Simulation summary

Calculations on RuPtNi2Al2 (space group P4mm) with r2SCAN-L (remark: doubtful: it includes the strain energy of another functional's geometry) yield an enthalpy of formation of -0.42 eV per atom.
With GGA-PBEsol, we obtain for TaMo2C2 (space group P4/mbm, #127) a bulk modulus K of 325 GPa.
With mBEEF, we obtain for Au substituting for Ag in Ba2AgZn3 (space group Fmmm, #69) (on 1 of 4 sublattice sites) (remark: doubtful: it includes the strain energy of another functional's geometry) a substitution energy E_sub of -0.98 eV.
With BEEF-vdW, we obtain for the (100) facet of Mo5Ag (space group C2/m, #12) (7.7 Å thick film) a mean density of states in a window of roughly ±0.2 eV centred on E_F of 0.835 states/eV per atom.
Calculations on a neutral C vacancy in TiTaC (space group P3m1) (27-atom cell) with r²SCAN yield a mean density of states in a window of roughly ±0.4 eV centred on E_F of 0.678 states/eV per atom.
With LDA, we obtain for a neutral S interstitial in Sc5PS4 (space group Immm, #71) (30-atom supercell, elemental reference states) (remark: doubtful: it includes the strain energy of another functional's geometry) a formation energy E_f of 1.58 eV.
Calculations on the (100) surface of BaZnBiSb (space group I4/mmm) (4.5 Å film) with HSE06 yield a VBM depth below vacuum of 4.50 eV.
With GGA-PBEsol, we obtain for Cd substituting for Ti in NiAs-type titanium monoselenide (space group P63/mmc, #194) (on 1 of 18 sublattice sites) a substitution energy E_sub of 3.16 eV.